Sc6CrO12 (R-3) by DFT-HSE06 -> calculated least direct gap 1.98 eV
InGeSbO6 (P312) by DFT-HSE06 -> magnetic moment 0.0 μB per atom
ThPa3Co4Sn4 (P-43m) by DFT-r2SCAN -> phonon-limited resistivity at 300 K 221 μΩ cm
Li2SrNb2O7 (Cmcm) by DFT-HSE06 -> magnetic moment 0.0 μB per atom